Simulation summary

Ge4SiO4Te2Se4 in I-4; r2SCAN meta-GGA; shear modulus 10 GPa; Young's modulus 24 GPa
CaIr₂P₂ in I4/mmm; r2SCAN meta-GGA; shear modulus 82 GPa; Young's modulus 211 GPa
TcGa₂Sn in P2₁/c; r²SCAN+rVV10; shear modulus 65 GPa; Young's modulus 165 GPa
Cu₂In₂Se₃S in C2; r2SCAN meta-GGA; shear modulus 24 GPa; Young's modulus 65 GPa
AgMg₂InTe₄ in I4̄2m; r²SCAN+rVV10; shear modulus 13 GPa; Young's modulus 35 GPa
MgGe in P4/mmm; r2SCAN meta-GGA; shear modulus 15 GPa; Young's modulus 43 GPa
BaLaScZrO6 in P21; r2SCAN meta-GGA; shear modulus 85 GPa; Young's modulus 216 GPa
KZn₂Sb₂ in I4/mmm; r2SCAN meta-GGA; shear modulus 13 GPa; Young's modulus 34 GPa
LaSiSb in Cmcm; r2SCAN meta-GGA; shear modulus 44 GPa; Young's modulus 109 GPa
Cs₃Al₃OSe₄S in P2₁/c; r2SCAN meta-GGA; shear modulus 7 GPa; Young's modulus 20 GPa
RbSrSb in P4/nmm; r2SCAN meta-GGA; shear modulus 7 GPa; Young's modulus 19 GPa
Be₂GeSiN₄ in I4̄2m; r2SCAN meta-GGA; shear modulus 175 GPa; Young's modulus 420 GPa
mercurous molybdate (Hg₂MoO₄) in P2/c; r2SCAN meta-GGA; shear modulus 10 GPa; Young's modulus 27 GPa
Ca₃Al₂Ge₂ in Immm; r2SCAN meta-GGA; shear modulus 38 GPa; Young's modulus 91 GPa
Na₂PdH₄ in P4₂/mnm; r2SCAN meta-GGA; shear modulus 11 GPa; Young's modulus 29 GPa
BaReOsB₂ in I4̄m2; r2SCAN meta-GGA; shear modulus 41 GPa; Young's modulus 109 GPa
HgGa2Se2 in R-3m; r²SCAN+rVV10; shear modulus 14 GPa; Young's modulus 36 GPa
Zr2Nb5In in P4/mmm; r2SCAN meta-GGA; shear modulus 17 GPa; Young's modulus 50 GPa
chalcopyrite-type NaPN₂; r²SCAN+rVV10; shear modulus 92 GPa; Young's modulus 228 GPa
TiVC₂ in Pmmn; r2SCAN meta-GGA; shear modulus 212 GPa; Young's modulus 512 GPa
tungsten phosphide (WP) in P6̄m2; r2SCAN meta-GGA; shear modulus 156 GPa; Young's modulus 388 GPa
Ba₂TaNbO₆ in Fm3̄m; r2SCAN meta-GGA; shear modulus 95 GPa; Young's modulus 238 GPa
rhombohedral Lu₆MoO₁₂ in R3̄; r2SCAN meta-GGA; shear modulus 72 GPa; Young's modulus 189 GPa
LiPdH2 in I41/amd; r2SCAN meta-GGA; shear modulus 46 GPa; Young's modulus 118 GPa
Zr6CN5 in P-31m; r2SCAN meta-GGA; shear modulus 151 GPa; Young's modulus 378 GPa
AlTiN₂ in R3̄m; r²SCAN+rVV10; shear modulus 212 GPa; Young's modulus 510 GPa [measured: Ti0.5Al0.5N (alloy): Young's modulus = 450 GPa (film, sputtered coating, approximate value, residual stress -1.5 GPa)]
Cu2ZnSiTe2S2 in C2; r2SCAN meta-GGA; shear modulus 32 GPa; Young's modulus 83 GPa
Sr₄Bi₂Te in I4̄2d; r²SCAN+rVV10; shear modulus 21 GPa; Young's modulus 53 GPa
Mg2Hg in I4/mmm; r2SCAN meta-GGA; shear modulus 20 GPa; Young's modulus 54 GPa
LiVS2 in P63/mmc; r²SCAN+rVV10; shear modulus 55 GPa; Young's modulus 129 GPa
Y₇ZrW₄N₁₆ in Pm; r2SCAN meta-GGA; shear modulus 68 GPa; Young's modulus 177 GPa
Cu₅AgBe₄ in P4mm; r2SCAN meta-GGA; shear modulus 69 GPa; Young's modulus 180 GPa